{"formula": "TiZrRa₂O₆", "sg": "No. 225", "xc": "PET-MAD-S 1.6 (machine-learned potential)", "Voigt–Reuss–Hill shear modulus [GPa]": 91.50, "modulus of elasticity (Hill average) [GPa]": 226.7, "ω_max(Γ) of the simulation cell [cm-1]": 637.4, "Poisson's ratio (Hill)": 0.239, "polycrystalline longitudinal sound velocity [km/s]": 5.805, "transverse wave speed cT in a polycrystalline solid [km/s]": 3.402}
{"formula": "Sn₂CuSb", "sg": "No. 160", "xc": "PBEsol", "bulk elastic modulus [GPa]": 63}
{"formula": "ZnAuY₂", "sg": "No. 6", "xc": "HSE06", "volume per atom [A^3/atom]": 24}
{"formula": "ZnAgAu₂Zr₂Mg₂", "sg": "No. 115", "xc": "rVV10", "E_form [eV/atom]": -0.4}
{"formula": "NbTl₃O₄", "sg": "No. 44", "case": "P = 6 GPa", "xc": "PBEsol", "volume per atom [A^3/atom]": 18}
{"formula": "Cu2CdSnTeS3", "sg": "Cm", "xc": "PET-OMat-S (machine-learned potential)", "E_form [eV/atom]": -0.3}
{"formula": "B₂NP", "sg": "No. 122", "case": "P = 6 GPa", "xc": "AM05", "volume per atom [A^3/atom]": 8}
{"formula": "Sc2YAl2N5", "sg": "R3m", "xc": "SOGGA", "remark": "without LO-TO splitting", "maximum zone-center phonon frequency (no LO-TO splitting) [cm-1]": 690}